Calculated properties

Calculations on La on Zr's site next to Nb on Zr's site in monoclinic ZrO2 in P21/c (charge +1, spin 1/2, about C1 symmetry, nucleus: Zr with 7 O at 2.03 to 2.51 Å, 2.51 Å from the atom with the most spin) with HSE06 (remark: a lower, rearranged state exists) yield an e²qQ/h (⁹¹Zr) of 28.3 MHz, a ηQ of 0.69, an integrated spin magnetization in the atom's Voronoi volume of -0.016 electrons, a net s-electron spin within the atom's projector augmented-wave sphere of -0.003 electrons, a PAW-sphere p spin population of the atom of -0.001 electrons and an integrated d spin density inside the atomic PAW sphere of -0.011 electrons.